Computed values

With DFT-r2SCAN, we obtain for an O interstitial next to Ti substituting for Hf in monoclinic hafnium oxide (space group P2<sub>1</sub>/c, No. 14) (minimum-energy configuration at every charge state) (remark: the supercell may bias an open shell's anisotropy; not checked against measurements) an algebraically smallest eigenvalue of P<sub>ij</sub>, the elastic dipole tensor, in the +1 charge state with E<sub>F</sub> at the valence-band edge (positive if the crystal expands) of -7.2 eV, an intermediate principal value of the elastic dipole tensor (positive = expansive) for charge state +1, Fermi level at the VBM of 5.2 eV and a largest principal value of the elastic dipole tensor in charge state +1 with the Fermi level at the VBM (positive for lattice expansion) of 7.2 eV.

Calculations on the aqueous cleavage of the Al-O bond of Al(OH)2(H2O)-OSi(OH)3 (a cluster model of a silicate of Al) by acid hydrolysis with H3O⁺ (hydrolysis reaction, 3 additional explicit waters, etchant concentration 1 mol/L) with ωB97M-V/SMD//B3LYP-D4 (remark: this method missed its lab check; includes the metal's uptake of water; the metal may hold too few waters; forms with a further bridge, which can be much lower, were left out) yield a complexation free energy at 25 °C (reactant complex minus separated reactants) of -17.7 kJ mol⁻¹, a ΔG(separated reactants → TS) at 25 °C for Al–O rupture of 23.0 kJ mol⁻¹ and a Gibbs free energy change from the separated reactants to the product complex at 25 °C of 9.0 kJ mol⁻¹.

Calculations on a hydroxyl's O at interstitial H (charge -1; with two electrons trapped on metals) in amorphous form of In<sub>2</sub>O<sub>3</sub> with HSE06 ΔSCF on r2SCAN geometries (remark: a learned potential made the glass; without the cell's charged background, about 0.2 eV higher per unit of positive charge; most sites may ionize in a larger cell; some sites aren't minima in HSE06; most sites include a lasting rearrangement of the glass; most sites are probably less stable than at charge +1) yield a mean O 1s core-level binding-energy shift over 16 sites (relative to the O mean in the defect-free film) of 1.28 eV, a lowest O 1s core-level shift among 16 sites, relative to the mean O 1s binding energy of the defect-free film of 0.88 eV and a highest O 1s core-level shift among 16 sites, relative to the mean O 1s binding energy of the defect-free film of 1.77 eV.

Calculations on a Si atom (bonded to N and 3 C) of intact adsorbed SiMe3(NMe2) on bare Mo(110) (coverage 0.89 per nm²) with PBEsol ΔSCF on r2SCAN+rVV10 geometries (remark: not checked against measurements; at best metastable, as a reacted form is lower; the hole is probably overscreened in this small cell) yield a core-level Si 2p3/2 binding-energy shift (relative to Si bonded to N and 3 C in gaseous SiMe3(NMe2), after adding the adsorbate-free surface's work function) of 0.19 eV.

With PBEsol ΔSCF on r2SCAN+rVV10 geometries, we obtain for a surface Ga atom (bonded to 3 O, and to F of the adsorbate; 1.5 Å below the adsorbate-free surface's top heavy atom) beside reacted NF3 (split into FNO (with O from the slab, with no bond to the surface), F (on Ga and Zn) and F (on Ga)) on amorphous InGaZnO<sub>4</sub> with 6.9 OH groups/nm² (at a coverage of 0.86/nm²) (remark: its lab check passed, but had no case like this; one small patch, and a learned potential made the glass; the surface is metastable, as it has a lower form; its calibration, in a metal, may not carry over; other products may be lower) a Ga 2p3/2 binding energy (referenced to the vacuum level of the adsorbate-free surface, calibrated to one measured line) of 1122.23 eV.

Calculations on an isolated pair of neutral Ne and W atoms (lowest electronic state found, positive if the W end is positive) with scalar-relativistic r2SCAN yield a dipole moment with the atoms 0.6 Å apart of -2.08 D, a dipole moment with the atoms 0.7 Å apart of -2.16 D, a dipole moment with the atoms 0.8 Å apart of -2.71 D, a dipole moment with the atoms 0.9 Å apart of -3.02 D, a dipole moment with the atoms 1 Å apart of -2.81 D and a dipole moment with the atoms 1.1 Å apart of -2.46 D.

With RPBE, we obtain for an O vacancy near the interface of amorphous HfO2 on amorphous InGa3Zn2O8 (5.5 Å into the amorphous HfO2 from interface 2, total charge 0, reaction: the O vacancy + H2 → 2 H on its cations) (remark: one path at one site in one model; the H2 is bound to the site; may include a change elsewhere in the stack; not checked against measurements) a final-state energy on the reaction path, measured from the unreacted neutral site and isolated H<sub>2</sub> of -0.52 eV.

With a collision-limit estimate on ωB97M(2)//PBE0-D3(BJ), we obtain for the gas-phase reaction SiF3(acac) → SiF2(acac) + F (acac: acetylacetonato) (remark: not checked against measurements) an upper bound on log10(k∞/s⁻¹) at 200 °C of -37.2, an upper bound on log10(k∞/s⁻¹) at 300 °C of -27.7 and an upper bound on log10(k∞/s⁻¹) at 400 °C of -21.0.

Calculations on a Cl atom (bonded to Sn, and to Si of the surface; one of 2 alike) of intact adsorbed SnCl4 on clean NiSi(010) (Pnma setting, b the shortest axis) (at a coverage of 0.89/nm²) with PBEsol ΔSCF on r2SCAN+rVV10 geometries (remark: not checked against measurements; the thin slab distorts; the surface is metastable, as it has a lower form; partly dissociated, with a bond stretched by over 18%; at best metastable, as a reacted form is lower) yield a ΔBE(Cl 2p3/2) vs. Cl bonded to Sn in SnCl<sub>4</sub>(g) (adsorbate-free surface work function Φ added) of -2.52 eV.

Calculations on Sb substituting for N in wurtzite gallium nitride (space group P6<sub>3</sub>mc, No. 186) (charge +2, spin 1, about C1 symmetry, nucleus: N with 4 Ga at 1.91 to 1.98 Å, 3.17 Å from the atom with the most spin) with r2SCAN on HSE06 geometries (remark: the ground state is unsure; in a test radical the isotropic part was over 25% off the all-electron value) yield a ¹⁴N isotropic hyperfine coupling constant of 6.90 MHz and a ¹⁴N anisotropic hyperfine constant b (A∥ = a + 2b) of 2.57 MHz.

Calculations on a MoSe<sub>2</sub>/WSe<sub>2</sub>/MoSe<sub>2</sub> trilayer with AbA CaC AbA stacking (stacking sequence read from the bottom up, capital letters denote anions, lattice-matched by strain) with DFT (LDA) (remark: not checked against measurements) yield a lattice constant of 3.247 angstrom, an out-of-plane potential difference (top minus bottom, in vacuum) of 0.0 mV and an out-of-plane polarization P_2D (positive upward) of 0.000 pC/m.

With PBE0-D3(BJ)//ωB97X-D3(BJ), we obtain for the gas-phase dissociation Si(tBu)F3 → SiF3 + tBu (remark: not checked against measurements) a BDE at 0 K of 3.69 eV.

Calculations on w-Al<sub>0.83</sub>Sc<sub>0.17</sub>N with mutually compensating cation and nitrogen vacancies (2.08% and 2.08% of the respective sublattices) (zero external stress, random alloy modelled by one Al<sub>39</sub>Sc<sub>8</sub>N<sub>47</sub> SQS) with DFT (LDA) yield a clamped static relative permittivity perpendicular to the c axis of 9.27 and a κ<sub>33</sub> (static, fixed strain) of 12.06.

Calculations on a substitutional Sn dopant in tungsten (space group Im-3m, No. 229) with RPBE (remark: the same calculation in PBEsol missed its lab check) yield a diagonal component of the isotropic elastic dipole tensor, P<sub>11</sub> = P<sub>22</sub> = P<sub>33</sub> (positive for lattice expansion) of 7.3 eV.

With HSE06 (partly with r2SCAN force constants) + T-matrix and Boltzmann transport, we obtain for Zr substituting for Al in zinc-blende aluminum phosphide (space group F-43m, No. 216) (q = +1, defect density 1×10²⁰ cm⁻³, without phonon-carrier scattering) (remark: the same calculation in r2SCAN missed its lab check on dopants that give free carriers; the defect's scattering is probably a little low; from a small supercell, whose images affect the defect strongly) a κ<sub>ph</sub> at 300 K for a 20 nm phonon-boundary scattering length of 10.5 W/mK, a κ<sub>ph</sub> at 300 K for a 100 nm phonon-boundary scattering length of 19.8 W/mK and a κ<sub>ph</sub> at 300 K for a 1000 nm phonon-boundary scattering length of 30.2 W/mK.

Calculations on Y on Si's site in YSi (space group Cmcm) with RPBE + dilute-defect thermodynamics (remark: not checked against measurements) yield an effective formation energy at 300 °C in the stoichiometric crystal of 4.47 eV, an effective defect formation energy E<sub>f</sub>,eff from the local Arrhenius slope of concentration at 300 °C, off-stoichiometric with 0.2 at.% excess Si of 6.98 eV and an effective defect formation energy E<sub>f</sub>,eff from the local Arrhenius slope of concentration at 300 °C, off-stoichiometric with 0.2 at.% excess Y of 0.62 eV.

Calculations on the reaction Al(N(CH3)2)3Cl* → Al(N(CH3)2)3* + Cl* on Al/Ni-terminated NiAl(110) with rev-vdW-DF2 (remark: this method missed its lab check) yield a transition-state energy relative to the adsorbed reactant of 0.65 eV.

Calculations on Ru–hfac bond cleavage on Ru(0001) (Ru(hfac)(CO)<sub>2</sub>* → Ru(CO)<sub>2</sub>* + hfac*) (hfac: hexafluoroacetylacetonate) with rev-vdW-DF2 (remark: the saddle has no imaginary mode on a rigid slab; the barrier may be too low, as DFT didn't follow the whole path) yield a d<sub>TS</sub>(Ru-O), breaking bond of 2.69 angstrom, a Q<sub>ads</sub>^TS (Bader, net) of -1.76 e and a ZPVE correction to the forward barrier height of -0.02 eV.

With rev-vdW-DF2, we obtain for NMe3 adsorbed on TiN(111), with a full layer of O in the places of the next N (non-dissociative adsorption, θ = 1.08 nm⁻²) (remark: not checked against measurements; an idealized termination; a bond of the surface opens) a binding energy to the surface (negative if bound) of -1.05 eV.

Calculations on a 4-atom Ir cluster on bare TiC(100) (unreacted with the surface) with r2SCAN+rVV10 (remark: this method missed its lab check) yield an energy of the heaped or upright form less the flat-lying form of 1.00 eV.

Calculations on a Zn atom (bonded to 5 O; 2.98 Å from the defect) at interstitial H (charge +1; as a hydroxyl; nearest metals Zn at 2.5 Å, Zn at 2.6 Å, In at 2.6 Å, In at 2.6 Å and Zn at 2.8 Å) in amorphous In-Zn-O with In:Zn = 1:2 with DFT-r2SCAN (remark: not checked against measurements; a learned potential made the glass; without the cell's charged background, about 0.2 eV higher per unit of positive charge; with the core hole its sign may differ) yield an initial-state ΔBE(Zn 1s) vs. the Zn mean in the defect-free film of 0.09 eV and an initial-state chemical shift of the Zn 1s XPS binding energy from the same atom's defect-free value of 0.13 eV.

With r2SCAN+rVV10 on r2SCAN geometries, we obtain for cleavage through a sheet of interstitial H in the (111) plane of Cu (space group Fm-3m) (18.09 H per nm² or 1 per primitive cell of the plane, neutral cell, cut between atomic planes 2.06 Å apart) (remark: not checked against measurements) an ideal work of separation to form two relaxed surfaces of 1.889 J m⁻².

With rev-vdW-DF2//r2SCAN+rVV10, we obtain for the etch step (*Ge)3GeCl + Cl(g) → (*Ge)2GeCl2 + *Ge• (Cl• breaking the Ge-Ge back bond) on Ge(111) with one Cl on each top Ge atom (surface unit cell of 1.25 nm²) (remark: r2SCAN+rVV10 missed its lab check on barriers; a barrierless path may exist; a lower path may exist; its electronic state is in doubt; semilocal DFT tends to lower or remove radicals' barriers; the saddle may be that of another motion) an activation barrier from an intermediate of 0.45 eV, an E<sub>a</sub>,reverse relative to an intermediate of 0.80 eV and an overall barrier (largest rise from any state to a later one) of 0.45 eV.

With PBE0-D3(BJ)//ωB97X-D3(BJ), we obtain for the gas-phase dissociation CMe2 → CMe + CH3 (remark: not checked against measurements; a ground state's spin is unsure) a BDE at 0 K of 3.50 eV.

Calculations on Rh on Si's site in 3C-SiC (space group F-43m) (in its lowest form at each charge) with DD-r2SCAN (remark: the spin is unsure; not checked against measurements) yield a (0/−1) charge transition level above the VBM of 2.34 eV, a linear pressure coefficient of ε(0/-1) − E<sub>VBM</sub> of 7 meV/GPa and a pressure derivative of the (0/-1) level depth below the conduction-band minimum of -9 meV/GPa.

Calculations on the surface reaction CHCHCCHCH(a) → CHCHC(a) + C<sub>2</sub>H<sub>2</sub>(a) over Ni-terminated Ni<sub>2</sub>Si(100) (δ phase, axes b < a < c) with harmonic transition-state theory on r2SCAN+rVV10//rev-vdW-DF2 (remark: the same calculation in rev-vdW-DF2 missed its lab check on barriers) yield a base-10 logarithm of the forward reaction rate constant in s⁻¹ at 200 °C of -0.7, a base-10 logarithm of the forward reaction rate constant in s⁻¹ at 300 °C of 1.7, a base-10 logarithm of the forward reaction rate constant in s⁻¹ at 400 °C of 3.4 and a log10(k<sub>rev</sub>/s⁻¹) at 300 °C, per site at unit coverages of 4.2.

With optB88-vdW//rev-vdW-DF2, we obtain for CHCHC on Rh(111) (remark: the same calculation in rev-vdW-DF2 missed its lab check) a formation energy referenced to gas-phase CH<sub>4</sub> and H<sub>2</sub> of 3.22 eV.

Calculations on an isolated pair of neutral Cd and Pt atoms (lowest electronic state found, relative to the separate atoms) with scalar-relativistic r2SCAN (remark: not checked against measurements) yield an interaction energy at a separation of 0.9 Å of 463.8 eV and an interaction energy at a separation of 1 Å of 293.3 eV.

Calculations on antisite Si on the Sc sublattice in scandium monosilicide (space group Cmcm, No. 63) with r2SCAN + dilute-defect thermodynamics (remark: not checked against measurements) yield an effective formation energy at 300 °C in the stoichiometric crystal of 2.98 eV, an effective defect formation energy E<sub>f</sub>,eff from the local Arrhenius slope of concentration at 300 °C, off-stoichiometric with 0.2 at.% excess Sc of 7.22 eV and an effective defect formation energy E<sub>f</sub>,eff from the local Arrhenius slope of concentration at 300 °C, off-stoichiometric with 0.2 at.% excess Si of 0.00 eV.

Calculations on a Si atom (bonded to 3 O at 1.62 to 1.64 Å and 1 Si at 2.48 Å; 1.2 Å from the defect's centre; 2.9 Å into the amorphous SiO2 from the interface) at an O vacancy (charge 0; 3.9 Å into the amorphous SiO2 from the interface) in a stack of SiO2 on Si(001) with DFT-HSE06 (remark: one small model of the interface) yield a ground-state intrinsic atomic orbital (IAO) charge on the silicon atom of 1.40 e.

With transition-state theory on r2SCAN+rVV10, we obtain for the reaction Ru(EtCp)* + H2 → RuH* + EtCpH on hydroxylated monoclinic ZrO2(-111), with 4.5 bridging OH per nm², carrying the product of O-H* + Ru(EtCp)2 → O-Ru(EtCp)* + EtCpH (1.33 nm² supercell, gas pressure 10 Pa) (remark: not checked against measurements; a lower path may exist; the precursor's own reaction is doubtful) an Arrhenius parameter E<sub>a</sub> for the rate constant from the adsorbed state at 250 °C of 1.27 eV, a log10 A (s⁻¹), reaction from the adsorbed state, 250 °C of 12.9, a log10 of the first-order rate constant for reaction of the adsorbed species, in s⁻¹, at 250 °C of 0.7, a log10(k_−1/s⁻¹) for the reverse step at 250 °C of 1.6 and a base-10 logarithm of the per-site forward rate in s⁻¹ at 250 °C, assuming no reverse reaction of -8.6.

With DFT-r2SCAN, we obtain for an In atom (bonded to 4 O and 1 H; to 5 O without the defect; 2.31 Å from the defect) at an O vacancy holding one H (charge -1; as H on metal; the missing O was bonded to 2 In and 2 Zn; nearest metals Zn at 1.5 Å, Zn at 2.1 Å, In at 2.5 Å, In at 2.5 Å and In at 2.9 Å) in amorphous oxide with a metal composition of In:Ga:Zn = 2:1:1 (remark: such values missed their lab check, which had only other elements; a learned potential made the glass; it may ionize in a larger cell; metals trap two of the electrons, and in HSE06 such forms are almost never as stable as charge +1; includes a lasting rearrangement of the glass) a ¹¹⁵In quadrupole coupling C_Q (eQV_zz/h) of -158 MHz and a quadrupolar asymmetry parameter η<sub>Q</sub> of 0.55.